Mn-for-Si substitution at the Si-terminated CoSi2(111)/N-terminated TaN(0001) (WC-type) CSL interface, solute on the most compressed Si site, one per 0.86 nm², 7:12 cell match, 10.9° rotation, TaN strain -2.2% and -2.2% by r²SCAN (remark: not checked against measurements; an idealized interface, with no sites tried inside the TaN; a lower structure may exist; the clean interface may be only metastable) -> E_seg vs. substitutional solute in bulk CoSi2 (E_seg < 0: segregation favored) -0.70 eV
Mn substituting for Co at the coincidence interface of Si-terminated CoSi2(111) with Ru(0001), one solute atom per 0.86 nm², matched at 7:13 surface cells, rotated by 5.2°, Ru strained by 2% and 2% by RPBE (remark: not checked against measurements; an idealized interface, with no sites tried inside the Ru) -> minimum segregation energy over all sites, relative to a substitutional site in bulk CoSi2 (negative if bound) -0.84 eV
Ni on a Co site at the Σ5 (310)[001] symmetric tilt grain boundary of CaF2-type CoSi2, one solute per 0.89 nm² of GB, occupying the most loosely packed Co site by r²SCAN (remark: not checked against measurements) -> E_seg vs. substitutional solute in bulk CoSi2 (E_seg < 0: segregation favored) -0.01 eV
Si-terminated CoSi2(111)/β-Si3N4(0001) coincidence interface with Ni on the Co site, area per solute 0.49 nm², supercell with 4:1 surface cells, rotation angle 0°, in-plane strains in Si3N4 of -1.2% and -1.2% by RPBE (remark: not checked against measurements; an idealized interface, with no sites tried inside the Si3N4; depends on the coverage, as the cell is narrow) -> minimum segregation energy over all sites, relative to a substitutional site in bulk CoSi2 (negative if bound) -0.14 eV